Relaxed structures from a DFT study of an adatom of Cl on the S face on free-standing monolayer MoSSe (Janus 2H)

They can include metastable forms and reference structures, such as a clean host or a free molecule. Learned potentials proposed many of the starting structures, and made any amorphous part.

A slab (ClMo36S36Se36, charge -1, net moment 2 μB), relaxed in r2SCAN+rVV10:
109
Lattice="19.4219 0 0 -9.7109 16.8198 0 0 0 19" pbc="T T F"
Se 0.003 1.867 6.698
Se 3.239 1.868 6.696
Se 6.475 1.868 6.695
Se 9.711 1.868 6.696
Se 12.946 1.867 6.698
Se 16.186 1.868 6.698
Se -1.617 4.674 6.698
Se 1.619 4.671 6.698
Se 4.856 4.672 6.695
Se 8.093 4.672 6.695
Se 11.331 4.671 6.698
Se 14.567 4.674 6.698
Se -3.236 7.474 6.698
Se 0.001 7.475 6.697
Se 3.238 7.475 6.695
Se 6.475 7.475 6.694
Se 9.712 7.475 6.695
Se 12.949 7.476 6.697
Se -4.854 10.278 6.696
Se -1.618 10.278 6.696
Se 1.619 10.278 6.695
Se 4.857 10.278 6.695
Se 8.093 10.278 6.695
Se 11.33 10.278 6.695
Se -6.473 13.081 6.695
Se -3.236 13.081 6.695
Se 0.001 13.081 6.695
Se 3.237 13.081 6.696
Se 6.475 13.082 6.698
Se 9.713 13.081 6.696
Se -8.092 15.885 6.698
Se -4.855 15.884 6.695
Se -1.618 15.884 6.695
Se 1.62 15.885 6.698
Se 4.855 15.883 6.697
Se 8.095 15.883 6.697
Mo 0.001 -0.002 8.389
Mo 3.239 -0.001 8.385
Mo 6.475 -0.001 8.383
Mo 9.711 -0.001 8.385
Mo -1.609 2.807 8.39
Mo 1.623 2.801 8.385
Mo 4.857 2.803 8.384
Mo 8.092 2.803 8.384
Mo 11.327 2.801 8.385
Mo 14.559 2.807 8.389
Mo -3.236 5.607 8.387
Mo 0.002 5.609 8.388
Mo 3.238 5.606 8.385
Mo 6.475 5.606 8.382
Mo 9.711 5.606 8.385
Mo 12.948 5.609 8.387
Mo -4.855 8.41 8.386
Mo -1.618 8.41 8.386
Mo 1.62 8.41 8.383
Mo 4.856 8.409 8.384
Mo 8.093 8.409 8.383
Mo 11.329 8.41 8.383
Mo -6.473 11.213 8.384
Mo -3.236 11.213 8.383
Mo 0.001 11.213 8.385
Mo 3.238 11.212 8.384
Mo 6.475 11.212 8.383
Mo 9.712 11.212 8.384
Mo -8.09 14.015 8.384
Mo -4.854 14.016 8.385
Mo -1.618 14.016 8.384
Mo 1.618 14.015 8.384
Mo 4.853 14.014 8.387
Mo 8.097 14.014 8.387
Mo 3.238 16.818 8.388
Mo 6.475 16.81 8.388
S 0.009 1.868 9.909
S 3.24 1.868 9.906
S 6.475 1.867 9.904
S 9.709 1.868 9.906
S 12.94 1.868 9.909
S 16.186 1.866 9.854
S -1.616 4.678 9.909
S 1.621 4.67 9.906
S 4.858 4.672 9.904
S 8.091 4.672 9.904
S 11.328 4.671 9.906
S 14.565 4.678 9.909
S -3.236 7.476 9.907
S 0.003 7.479 9.906
S 3.238 7.476 9.904
S 6.475 7.474 9.903
S 9.712 7.476 9.904
S 12.947 7.479 9.906
S -4.854 10.28 9.905
S -1.619 10.28 9.905
S 1.619 10.277 9.904
S 4.857 10.278 9.904
S 8.092 10.278 9.904
S 11.33 10.277 9.904
S -6.473 13.081 9.905
S -3.236 13.08 9.904
S 0.001 13.082 9.905
S 3.234 13.079 9.906
S 6.475 13.078 9.905
S 9.715 13.079 9.906
S -8.09 15.882 9.906
S -4.853 15.885 9.905
S -1.619 15.885 9.905
S 1.618 15.882 9.906
S 4.854 15.88 9.909
S 8.096 15.88 9.909
Cl 16.188 1.832 12.306

A slab (ClMo36S36Se36, charge -1), relaxed in HSE06:
109
Lattice="19.289 0 0 -9.6445 16.7047 0 0 0 19" pbc="T T F"
Se -0.008 1.851 6.689
Se 3.212 1.852 6.69
Se 6.429 1.853 6.693
Se 9.646 1.853 6.693
Se 12.863 1.852 6.691
Se 16.083 1.851 6.691
Se -1.607 4.634 6.698
Se 1.603 4.639 6.689
Se 4.82 4.639 6.69
Se 8.037 4.638 6.691
Se 11.254 4.639 6.691
Se 14.472 4.639 6.69
Se -3.212 7.422 6.697
Se -0.002 7.422 6.697
Se 3.212 7.425 6.693
Se 6.428 7.425 6.691
Se 9.646 7.425 6.691
Se 12.863 7.425 6.693
Se -4.82 10.209 6.698
Se -1.607 10.208 6.699
Se 1.606 10.21 6.698
Se 4.82 10.211 6.694
Se 8.037 10.211 6.691
Se 11.254 10.211 6.693
Se -6.43 12.996 6.698
Se -3.215 12.993 6.699
Se 0 12.993 6.7
Se 3.216 12.996 6.698
Se 6.428 12.997 6.691
Se 9.646 12.997 6.691
Se -8.042 15.78 6.698
Se -4.825 15.776 6.698
Se -1.607 15.775 6.698
Se 1.611 15.776 6.698
Se 4.828 15.779 6.699
Se 8.037 15.786 6.69
Mo 3.212 0.001 8.378
Mo 6.429 -0.001 8.377
Mo 9.646 -0.001 8.378
Mo 12.862 0.001 8.378
Mo 16.084 0.005 8.384
Mo 19.28 0.005 8.384
Mo 1.6 2.78 8.364
Mo 4.821 2.783 8.371
Mo 8.037 2.783 8.373
Mo 11.254 2.783 8.372
Mo 14.474 2.78 8.365
Mo 17.682 2.773 8.384
Mo -3.214 5.565 8.377
Mo 0 5.565 8.377
Mo 3.214 5.567 8.371
Mo 6.429 5.568 8.371
Mo 9.645 5.568 8.371
Mo 12.861 5.567 8.372
Mo -4.821 8.352 8.377
Mo -1.607 8.352 8.38
Mo 1.606 8.352 8.377
Mo 4.821 8.353 8.373
Mo 8.037 8.353 8.371
Mo 11.253 8.353 8.374
Mo -6.429 11.138 8.378
Mo -3.214 11.137 8.381
Mo 0 11.137 8.381
Mo 3.215 11.138 8.378
Mo 6.43 11.138 8.372
Mo 9.644 11.138 8.372
Mo -8.039 13.922 8.378
Mo -4.822 13.921 8.38
Mo -1.607 13.92 8.381
Mo 1.608 13.921 8.381
Mo 4.825 13.922 8.379
Mo 8.037 13.929 8.366
S -0.008 1.851 9.908
S 3.207 1.859 9.889
S 6.427 1.857 9.89
S 9.647 1.857 9.89
S 12.867 1.859 9.89
S 16.083 1.851 9.908
S -1.607 4.634 9.895
S 1.606 4.632 9.889
S 4.82 4.639 9.886
S 8.037 4.64 9.887
S 11.254 4.639 9.887
S 14.469 4.632 9.889
S -3.215 7.421 9.894
S 0 7.421 9.893
S 3.215 7.421 9.889
S 6.43 7.424 9.887
S 9.645 7.424 9.887
S 12.86 7.422 9.89
S -4.823 10.208 9.894
S -1.607 10.207 9.896
S 1.609 10.207 9.894
S 4.825 10.209 9.89
S 8.037 10.21 9.887
S 11.25 10.21 9.89
S -6.432 12.994 9.894
S -3.215 12.993 9.897
S 0.001 12.993 9.897
S 3.218 12.994 9.895
S 6.436 12.998 9.89
S 9.639 12.998 9.89
S -8.042 15.78 9.896
S -4.825 15.779 9.894
S -1.607 15.778 9.894
S 1.61 15.778 9.895
S 4.828 15.78 9.897
S 8.038 15.787 9.908
Cl 17.687 0.929 12.311

A slab (ClMo36S36Se36, charge -1), relaxed in HSE06:
109
Lattice="19.289 0 0 -9.6445 16.7047 0 0 0 19" pbc="T T F"
Se 0 1.865 6.703
Se 3.21 1.87 6.696
Se 6.428 1.87 6.698
Se 9.644 1.87 6.699
Se 12.861 1.87 6.698
Se 16.078 1.871 6.696
Se -1.605 4.653 6.704
Se 1.605 4.653 6.704
Se 4.819 4.656 6.7
Se 8.036 4.656 6.699
Se 11.253 4.656 6.699
Se 14.469 4.656 6.7
Se -3.214 7.44 6.704
Se 0 7.439 6.706
Se 3.213 7.44 6.704
Se 6.428 7.442 6.7
Se 9.644 7.442 6.698
Se 12.861 7.442 6.7
Se -4.823 10.227 6.704
Se -1.608 10.224 6.706
Se 1.608 10.224 6.706
Se 4.823 10.227 6.704
Se 8.035 10.228 6.696
Se 11.253 10.228 6.696
Se -6.435 13.011 6.703
Se -3.218 13.007 6.704
Se 0 13.006 6.704
Se 3.218 13.007 6.704
Se 6.435 13.011 6.703
Se 9.644 13.017 6.694
Se -8.045 15.787 6.694
Se -4.825 15.789 6.696
Se -1.608 15.789 6.7
Se 1.608 15.789 6.7
Se 4.825 15.789 6.697
Se 8.045 15.787 6.694
Mo 0 0.004 8.389
Mo 3.206 0.011 8.37
Mo 6.428 0.014 8.378
Mo 9.644 0.014 8.381
Mo 12.861 0.014 8.379
Mo 16.082 0.011 8.371
Mo -1.607 2.796 8.383
Mo 1.607 2.796 8.383
Mo 4.82 2.798 8.378
Mo 8.036 2.799 8.379
Mo 11.252 2.799 8.379
Mo 14.468 2.798 8.379
Mo -3.214 5.583 8.384
Mo 0 5.583 8.386
Mo 3.213 5.583 8.384
Mo 6.428 5.584 8.381
Mo 9.644 5.584 8.379
Mo 12.861 5.584 8.381
Mo -4.822 8.369 8.384
Mo -1.607 8.368 8.387
Mo 1.607 8.368 8.387
Mo 4.822 8.369 8.384
Mo 8.037 8.37 8.378
Mo 11.252 8.37 8.378
Mo -6.432 11.154 8.383
Mo -3.215 11.152 8.386
Mo 0 11.151 8.387
Mo 3.215 11.152 8.386
Mo 6.432 11.154 8.383
Mo 9.644 11.161 8.37
Mo -8.046 13.941 8.388
Mo -4.825 13.937 8.383
Mo -1.609 13.935 8.384
Mo 1.608 13.935 8.384
Mo 4.825 13.937 8.383
Mo 8.046 13.941 8.388
S 0 1.864 9.901
S 3.212 1.863 9.895
S 6.427 1.87 9.894
S 9.644 1.871 9.895
S 12.862 1.87 9.894
S 16.076 1.863 9.896
S -1.607 4.651 9.9
S 1.607 4.651 9.9
S 4.821 4.653 9.897
S 8.037 4.656 9.895
S 11.252 4.656 9.895
S 14.467 4.653 9.897
S -3.216 7.439 9.9
S 0 7.439 9.903
S 3.216 7.439 9.9
S 6.431 7.441 9.897
S 9.644 7.442 9.893
S 12.857 7.441 9.897
S -4.826 10.226 9.9
S -1.608 10.224 9.903
S 1.608 10.224 9.903
S 4.825 10.226 9.9
S 8.043 10.23 9.895
S 11.246 10.23 9.895
S -6.436 13.011 9.901
S -3.218 13.01 9.9
S 0 13.009 9.9
S 3.218 13.01 9.9
S 6.436 13.011 9.901
S 9.644 13.019 9.912
S -8.047 15.786 9.913
S -4.831 15.794 9.895
S -1.61 15.793 9.897
S 1.61 15.793 9.897
S 4.831 15.794 9.895
S 8.047 15.786 9.913
Cl 9.646 14.87 12.306

A slab (ClMo36S36Se36, charge -2, net moment 1 μB), relaxed in r2SCAN+rVV10:
109
Lattice="19.4219 0 0 -9.7109 16.8198 0 0 0 19" pbc="T T F"
Se -0.008 1.865 6.632
Se 3.232 1.867 6.633
Se 6.472 1.868 6.634
Se 9.713 1.867 6.634
Se 12.953 1.867 6.632
Se 16.193 1.865 6.632
Se -1.618 4.664 6.64
Se 1.613 4.67 6.633
Se 4.853 4.671 6.632
Se 8.093 4.671 6.632
Se 11.333 4.671 6.633
Se 14.572 4.67 6.633
Se -3.234 7.472 6.639
Se -0.002 7.472 6.638
Se 3.234 7.476 6.634
Se 6.473 7.477 6.632
Se 9.712 7.477 6.632
Se 12.951 7.476 6.634
Se -4.855 10.28 6.637
Se -1.618 10.278 6.639
Se 1.618 10.28 6.638
Se 4.855 10.282 6.634
Se 8.093 10.283 6.632
Se 11.331 10.282 6.634
Se -6.476 13.087 6.638
Se -3.238 13.083 6.639
Se 0.001 13.083 6.639
Se 3.24 13.087 6.638
Se 6.474 13.089 6.633
Se 9.711 13.089 6.633
Se -8.099 15.89 6.639
Se -4.86 15.886 6.638
Se -1.618 15.885 6.637
Se 1.624 15.886 6.638
Se 4.863 15.891 6.64
Se 8.093 15.895 6.633
Mo 3.233 0.001 8.326
Mo 6.472 0.001 8.323
Mo 9.713 0 8.325
Mo 12.952 0.004 8.326
Mo 16.196 0.007 8.332
Mo 19.413 0.007 8.333
Mo 1.608 2.798 8.315
Mo 4.853 2.803 8.321
Mo 8.093 2.803 8.321
Mo 11.333 2.802 8.318
Mo 14.576 2.798 8.316
Mo 17.804 2.792 8.333
Mo -3.236 5.602 8.325
Mo -0.001 5.603 8.327
Mo 3.235 5.605 8.32
Mo 6.473 5.607 8.317
Mo 9.712 5.607 8.32
Mo 12.951 5.606 8.32
Mo -4.855 8.409 8.325
Mo -1.617 8.409 8.327
Mo 1.617 8.409 8.323
Mo 4.854 8.411 8.322
Mo 8.092 8.412 8.319
Mo 11.331 8.412 8.319
Mo -6.475 11.215 8.324
Mo -3.237 11.214 8.325
Mo 0 11.214 8.327
Mo 3.238 11.216 8.324
Mo 6.475 11.218 8.319
Mo 9.712 11.217 8.321
Mo -8.096 14.021 8.325
Mo -4.856 14.019 8.327
Mo -1.618 14.017 8.326
Mo 1.621 14.018 8.325
Mo 4.86 14.019 8.327
Mo 8.092 14.028 8.316
S 3.229 1.872 9.843
S 6.472 1.869 9.841
S 9.715 1.871 9.841
S 12.954 1.872 9.844
S -1.619 4.665 9.85
S 1.617 4.665 9.843
S 4.855 4.673 9.839
S 8.091 4.673 9.839
S 11.332 4.671 9.838
S 14.569 4.666 9.843
S -3.236 7.471 9.845
S 0.001 7.474 9.846
S 3.236 7.474 9.841
S 6.474 7.475 9.839
S 9.712 7.477 9.839
S 12.947 7.474 9.842
S -4.855 10.28 9.844
S -1.62 10.279 9.846
S 1.62 10.277 9.844
S 4.859 10.282 9.841
S 8.092 10.282 9.839
S 11.328 10.279 9.842
S -6.478 13.085 9.845
S -3.237 13.082 9.846
S 0.002 13.084 9.846
S 3.239 13.085 9.846
S 6.48 13.087 9.844
S 9.707 13.089 9.843
S -4.857 15.889 9.845
S -1.62 15.888 9.844
S 1.622 15.887 9.845
S 4.863 15.891 9.849
S -0.007 1.865 9.862
S 16.194 1.864 9.862
S -8.098 15.889 9.85
S 8.092 15.896 9.861
Cl 17.806 0.938 12.368

A slab (ClMo36S36Se36, charge +1), relaxed in HSE06:
109
Lattice="19.289 0 0 -9.6445 16.7047 0 0 0 19" pbc="T T F"
Se 9.644 1.857 6.945
Se 12.86 1.857 6.944
Se 8.038 4.639 6.945
Se 11.252 4.64 6.943
Se 14.466 4.639 6.945
Se -3.215 7.424 6.945
Se 0 7.423 6.947
Se 3.215 7.423 6.947
Se 6.431 7.424 6.945
Se 9.646 7.424 6.946
Se 12.858 7.424 6.945
Se -1.609 10.209 6.947
Se 1.608 10.208 6.946
Se 4.824 10.209 6.947
Se -0.001 12.993 6.947
Se 3.216 12.993 6.947
Se 1.608 15.777 6.945
Se -0.005 1.863 6.962
Se 3.221 1.863 6.962
Se 6.43 1.856 6.957
Se 16.075 1.856 6.956
Se -1.609 4.642 6.95
Se 1.608 4.637 6.957
Se 4.825 4.642 6.95
Se -4.822 10.206 6.951
Se 8.037 10.205 6.951
Se 11.252 10.209 6.958
Se -6.427 12.984 6.964
Se -3.218 12.994 6.958
Se 6.433 12.994 6.957
Se 9.642 12.984 6.964
Se -8.037 15.776 7.025
Se -4.814 15.778 6.963
Se -1.604 15.777 6.95
Se 4.82 15.777 6.95
Se 8.029 15.777 6.962
Mo 9.648 0.002 8.63
Mo 12.856 0.002 8.63
Mo -1.611 2.795 8.643
Mo 1.608 2.783 8.647
Mo 4.826 2.795 8.643
Mo 8.041 2.786 8.632
Mo 11.252 2.785 8.627
Mo 14.463 2.786 8.632
Mo -0.002 5.57 8.634
Mo 3.218 5.57 8.634
Mo 6.433 5.57 8.63
Mo 9.646 5.568 8.628
Mo 12.859 5.567 8.628
Mo 16.071 5.57 8.63
Mo 8.038 8.348 8.631
Mo 11.252 8.348 8.633
Mo 14.467 8.348 8.631
Mo -1.608 8.352 8.63
Mo 1.608 8.352 8.629
Mo 4.823 8.352 8.629
Mo -6.422 11.128 8.645
Mo -3.214 11.133 8.635
Mo 0 11.136 8.63
Mo 3.216 11.136 8.63
Mo 6.43 11.133 8.635
Mo 9.637 11.128 8.644
Mo -4.823 13.921 8.648
Mo -1.604 13.922 8.634
Mo 1.608 13.921 8.629
Mo 4.819 13.922 8.634
Mo 8.038 13.921 8.648
Mo -3.204 16.702 8.643
Mo 6.419 16.702 8.643
Mo 3.263 0.028 8.665
Mo 19.241 0.028 8.664
Mo 11.252 13.866 8.666
S 9.649 1.858 10.147
S 12.855 1.858 10.147
S 8.042 4.642 10.147
S 11.252 4.64 10.145
S 14.463 4.642 10.147
S -3.215 7.423 10.147
S 0 7.427 10.148
S 3.216 7.427 10.148
S 6.43 7.423 10.147
S 9.645 7.419 10.148
S 12.86 7.419 10.148
S -1.605 10.206 10.148
S 1.608 10.208 10.145
S 4.82 10.206 10.148
S 0.003 12.991 10.148
S 3.212 12.991 10.148
S -8.037 15.779 10.054
S 1.608 15.777 10.147
S -0.015 1.887 10.168
S 3.231 1.887 10.169
S 6.442 1.863 10.155
S 16.062 1.863 10.154
S 1.608 4.649 10.153
S -1.614 4.653 10.152
S 4.83 4.654 10.153
S -4.814 10.195 10.154
S 8.029 10.195 10.154
S 11.252 10.194 10.156
S -6.411 12.964 10.171
S -3.207 12.988 10.154
S 6.422 12.988 10.153
S 9.626 12.963 10.171
S -4.788 15.775 10.169
S -1.592 15.776 10.153
S 4.807 15.776 10.152
S 8.003 15.775 10.168
Cl -8.042 15.792 12.057

A slab (ClMo36S36Se36, net moment 1 μB), relaxed in HSE06:
109
Lattice="19.289 0 0 -9.6445 16.7047 0 0 0 19" pbc="T T F"
Se 0 1.872 6.704
Se 3.215 1.873 6.702
Se 6.43 1.873 6.701
Se 9.645 1.873 6.7
Se 12.859 1.873 6.701
Se 16.074 1.873 6.702
Se -1.607 4.657 6.702
Se 1.607 4.657 6.702
Se 4.822 4.657 6.701
Se 8.037 4.657 6.701
Se 11.252 4.657 6.701
Se 14.467 4.657 6.701
Se -3.215 7.441 6.702
Se 0 7.441 6.702
Se 3.215 7.441 6.702
Se 6.429 7.441 6.702
Se 9.645 7.442 6.703
Se 12.86 7.441 6.702
Se -4.823 10.226 6.704
Se -1.607 10.225 6.702
Se 1.608 10.225 6.702
Se 4.823 10.226 6.704
Se 8.037 10.224 6.704
Se 11.252 10.224 6.704
Se -6.429 13.009 6.704
Se -3.214 13.009 6.702
Se 0 13.009 6.701
Se 3.214 13.009 6.702
Se 6.429 13.009 6.704
Se 9.645 13.009 6.71
Se -8.036 15.794 6.704
Se -4.823 15.793 6.703
Se -1.607 15.793 6.701
Se 1.608 15.793 6.701
Se 4.823 15.793 6.703
Se 8.037 15.794 6.704
Mo 0 0.016 8.388
Mo 3.215 0.019 8.386
Mo 6.43 0.017 8.384
Mo 9.645 0.017 8.383
Mo 12.859 0.017 8.384
Mo 16.074 0.019 8.386
Mo -1.608 2.801 8.385
Mo 1.608 2.801 8.385
Mo 4.823 2.801 8.383
Mo 8.037 2.801 8.383
Mo 11.252 2.801 8.383
Mo 14.466 2.801 8.384
Mo -3.215 5.585 8.384
Mo 0 5.585 8.384
Mo 3.215 5.585 8.384
Mo 6.43 5.584 8.383
Mo 9.645 5.584 8.384
Mo 12.859 5.584 8.383
Mo -4.822 8.368 8.385
Mo -1.607 8.369 8.384
Mo 1.608 8.369 8.384
Mo 4.822 8.368 8.385
Mo 8.035 8.367 8.386
Mo 11.254 8.367 8.386
Mo 9.645 11.144 8.39
Mo -6.43 11.153 8.387
Mo -3.214 11.153 8.385
Mo 0 11.153 8.384
Mo 3.214 11.153 8.385
Mo 6.43 11.153 8.387
Mo -8.029 13.942 8.39
Mo -4.82 13.936 8.386
Mo -1.607 13.938 8.383
Mo 1.607 13.938 8.383
Mo 4.82 13.936 8.386
Mo 8.029 13.942 8.391
S 0 1.874 9.901
S 3.216 1.875 9.901
S 6.43 1.873 9.899
S 9.645 1.873 9.899
S 12.859 1.873 9.899
S 16.073 1.875 9.901
S -1.607 4.657 9.9
S 1.608 4.657 9.9
S 4.823 4.657 9.899
S 8.037 4.656 9.899
S 11.252 4.656 9.899
S 14.467 4.657 9.899
S -3.214 7.441 9.9
S 0 7.441 9.9
S 3.215 7.441 9.9
S 6.428 7.439 9.901
S 9.645 7.439 9.901
S 12.861 7.439 9.901
S -4.821 10.224 9.901
S -1.607 10.225 9.9
S 1.607 10.225 9.9
S 4.821 10.224 9.901
S 8.033 10.218 9.905
S 11.256 10.218 9.905
S -6.421 13.009 9.905
S -3.212 13.009 9.901
S 0 13.009 9.899
S 3.212 13.009 9.901
S 6.422 13.009 9.905
S 9.645 13.01 9.866
S -8.033 15.8 9.905
S -4.82 15.794 9.901
S -1.607 15.794 9.899
S 1.607 15.794 9.899
S 4.82 15.794 9.901
S 8.033 15.801 9.905
Cl 9.647 13.025 12.3

A slab (ClMo36S36Se36, net moment 1 μB), relaxed in HSE06:
109
Lattice="19.289 0 0 -9.6445 16.7047 0 0 0 19" pbc="T T F"
Se 0 1.856 6.709
Se 3.216 1.856 6.705
Se 6.43 1.856 6.703
Se 9.645 1.856 6.702
Se 12.859 1.856 6.702
Se 16.073 1.856 6.705
Se -1.608 4.641 6.704
Se 1.608 4.641 6.705
Se 4.822 4.64 6.704
Se 8.037 4.64 6.702
Se 11.252 4.64 6.702
Se 14.467 4.64 6.704
Se -3.215 7.425 6.703
Se 0 7.423 6.704
Se 3.215 7.425 6.702
Se 6.43 7.424 6.702
Se 9.645 7.424 6.701
Se 12.859 7.424 6.702
Se -4.822 10.208 6.702
Se -1.607 10.208 6.702
Se 1.608 10.208 6.702
Se 4.822 10.209 6.702
Se 8.038 10.208 6.702
Se 11.252 10.208 6.702
Se -6.429 12.992 6.703
Se -3.214 12.993 6.702
Se 0 12.992 6.703
Se 3.215 12.993 6.702
Se 6.429 12.992 6.702
Se 9.645 12.993 6.704
Se -8.037 15.776 6.705
Se -4.823 15.777 6.704
Se -1.608 15.776 6.703
Se 1.608 15.777 6.703
Se 4.823 15.777 6.704
Se 8.037 15.776 6.704
Mo 3.214 0 8.388
Mo 6.43 0 8.385
Mo 9.645 0 8.385
Mo 12.859 0 8.385
Mo 16.075 0 8.387
Mo 1.614 2.788 8.391
Mo 4.825 2.784 8.386
Mo 8.038 2.784 8.384
Mo 11.252 2.784 8.384
Mo 14.464 2.783 8.386
Mo 17.675 2.788 8.391
Mo -3.215 5.571 8.386
Mo 0 5.567 8.388
Mo 3.216 5.571 8.386
Mo 6.43 5.569 8.384
Mo 9.645 5.568 8.384
Mo 12.859 5.568 8.384
Mo -4.822 8.353 8.384
Mo -1.607 8.352 8.385
Mo 1.608 8.352 8.385
Mo 4.823 8.353 8.384
Mo 8.037 8.352 8.384
Mo 11.252 8.352 8.384
Mo -6.429 11.136 8.384
Mo -3.214 11.136 8.385
Mo 0 11.136 8.385
Mo 3.215 11.137 8.385
Mo 6.43 11.136 8.384
Mo 9.645 11.136 8.385
Mo -8.035 13.919 8.387
Mo -4.822 13.92 8.385
Mo -1.607 13.92 8.385
Mo 1.608 13.921 8.385
Mo 4.822 13.92 8.385
Mo 8.035 13.919 8.386
Mo 9.645 16.696 8.391
S 0 1.856 9.867
S 3.223 1.856 9.905
S 6.433 1.856 9.902
S 9.645 1.856 9.9
S 12.857 1.856 9.901
S 16.066 1.856 9.905
S -1.611 4.647 9.905
S 1.611 4.647 9.905
S 4.824 4.642 9.902
S 8.038 4.641 9.9
S 11.252 4.641 9.9
S 14.465 4.641 9.901
S -3.216 7.427 9.901
S 0 7.425 9.902
S 3.217 7.427 9.901
S 6.43 7.425 9.9
S 9.645 7.424 9.899
S 12.859 7.425 9.9
S -4.822 10.208 9.9
S -1.607 10.209 9.901
S 1.608 10.209 9.901
S 4.823 10.209 9.9
S 8.037 10.208 9.9
S 11.252 10.208 9.9
S -6.428 12.99 9.902
S -3.214 12.992 9.901
S 0 12.992 9.9
S 3.215 12.992 9.901
S 6.428 12.99 9.902
S 9.645 12.99 9.902
S -8.033 15.77 9.905
S -4.822 15.776 9.902
S -1.607 15.776 9.901
S 1.607 15.776 9.901
S 4.821 15.776 9.902
S 8.033 15.77 9.905
Cl -0.011 1.863 12.299

A slab (ClMo36S36Se36, charge -1), relaxed in HSE06:
109
Lattice="19.289 0 0 -9.6445 16.7047 0 0 0 19" pbc="T T F"
Se 0.008 1.834 6.693
Se 3.207 1.834 6.693
Se 6.427 1.836 6.695
Se 9.644 1.836 6.699
Se 12.86 1.836 6.699
Se 16.077 1.836 6.695
Se -1.603 4.622 6.695
Se 1.608 4.617 6.702
Se 4.818 4.622 6.695
Se 8.035 4.622 6.696
Se 11.252 4.622 6.698
Se 14.469 4.622 6.697
Se -3.212 7.408 6.699
Se 0.002 7.405 6.703
Se 3.213 7.405 6.702
Se 6.427 7.408 6.699
Se 9.644 7.408 6.698
Se 12.861 7.408 6.698
Se -4.82 10.193 6.699
Se -1.606 10.192 6.703
Se 1.608 10.191 6.704
Se 4.821 10.192 6.703
Se 8.035 10.193 6.699
Se 11.252 10.194 6.697
Se -6.428 12.98 6.695
Se -3.215 12.978 6.702
Se 0 12.975 6.704
Se 3.215 12.976 6.704
Se 6.431 12.978 6.702
Se 9.643 12.98 6.695
Se -8.037 15.768 6.693
Se -4.827 15.763 6.702
Se -1.61 15.759 6.702
Se 1.608 15.758 6.703
Se 4.825 15.759 6.702
Se 8.042 15.763 6.702
Mo 1.607 2.756 8.387
Mo 4.815 2.763 8.369
Mo 8.035 2.766 8.377
Mo 11.252 2.765 8.379
Mo 14.469 2.766 8.377
Mo 17.69 2.763 8.369
Mo 0.001 5.548 8.382
Mo 3.215 5.548 8.382
Mo 6.428 5.55 8.377
Mo 9.644 5.551 8.378
Mo 12.86 5.551 8.378
Mo 16.076 5.55 8.377
Mo -1.606 8.335 8.383
Mo 1.608 8.335 8.385
Mo 4.821 8.335 8.382
Mo 8.036 8.336 8.379
Mo 11.252 8.336 8.378
Mo 14.468 8.336 8.38
Mo -3.214 11.121 8.383
Mo 0.001 11.12 8.386
Mo 3.215 11.12 8.385
Mo 6.43 11.121 8.382
Mo 9.645 11.121 8.377
Mo 12.859 11.122 8.377
Mo -4.824 13.905 8.382
Mo -1.607 13.904 8.385
Mo 1.608 13.903 8.385
Mo 4.823 13.904 8.385
Mo 8.039 13.905 8.382
Mo 11.252 13.913 8.369
Mo -9.635 16.693 8.387
Mo -6.439 16.693 8.387
Mo -3.217 16.689 8.382
Mo -0.001 16.687 8.382
Mo 3.216 16.687 8.383
Mo 6.432 16.689 8.382
S 0.01 1.833 9.912
S 3.205 1.833 9.912
S 6.421 1.841 9.894
S 9.642 1.84 9.895
S 12.862 1.84 9.896
S 16.083 1.841 9.894
S -1.605 4.615 9.894
S 1.608 4.616 9.9
S 4.82 4.615 9.894
S 8.035 4.622 9.892
S 11.252 4.623 9.893
S 14.469 4.622 9.892
S -3.214 7.405 9.896
S 0 7.403 9.899
S 3.215 7.403 9.899
S 6.429 7.405 9.895
S 9.644 7.407 9.893
S 12.86 7.407 9.894
S -4.824 10.193 9.896
S -1.608 10.191 9.899
S 1.608 10.191 9.901
S 4.823 10.191 9.899
S 8.039 10.193 9.895
S 11.252 10.194 9.892
S -6.436 12.982 9.894
S -3.218 12.978 9.899
S 0 12.976 9.901
S 3.216 12.976 9.901
S 6.433 12.977 9.899
S 9.651 12.982 9.894
S -8.037 15.771 9.912
S -4.828 15.763 9.899
S -1.611 15.761 9.899
S 1.608 15.761 9.899
S 4.826 15.761 9.899
S 8.044 15.763 9.9
Cl 1.607 0.913 12.307
